Computed values

Task: estimate the BEEF-vdW result for IrRhPd (10-10) in No. 164 (4.7 Å slab).
Answer: density of states N(E) averaged over approximately E_F ± 0.2 eV 1.599 states/eV per atom

Q: What does GGA-PBEsol give for Ni2B (311) in No. 225 (8.7 Å slab)?
A: The density of states N(E) averaged over approximately E_F ± 0.2 eV is 0.429 states/eV per atom.

Task: estimate the HISS result for Au4Cu2Zn3 (010) in No. 12 (3.8 Å slab) (remark: doubtful).
Answer: density of states N(E) averaged over approximately E_F ± 0.2 eV 0.285 states/eV per atom

Q: What does HISS give for Fe2Ge in No. 139?
A: The density of states N(E) averaged over approximately E_F ± 0.2 eV is 0.286 states/eV per atom, the spin polarization ratio near the Fermi energy is -23.57 % and the largest on-site spin moment is 3.059 μ_B.

Task: estimate the AM05 result for Pd3Au3Ag (10-10) in No. 176 (12.9 Å slab).
Answer: density of states N(E) averaged over approximately E_F ± 0.2 eV 0.637 states/eV per atom

Q: What does r²SCAN give for PdZn3 (100) in No. 139 (9.2 Å slab)?
A: The density of states N(E) averaged over approximately E_F ± 0.2 eV is 0.307 states/eV per atom.

Q: What does HSE06 give for ZrTi3C2S2 in No. 156?
A: The density of states N(E) averaged over approximately E_F ± 0.2 eV is 0.197 states/eV per atom.

Task: estimate the GGA-PBEsol result for WCo5Al4 in No. 123.
Answer: density of states N(E) averaged over approximately E_F ± 0.2 eV 0.474 states/eV per atom